DFT results

a (010)-oriented Al2 As1 Ga1 P2 surface (space group No. 44) (slab thickness = 5.9 Å) was studied in GGA-PBE, where its valence band maximum below the vacuum level equals 5.39 eV.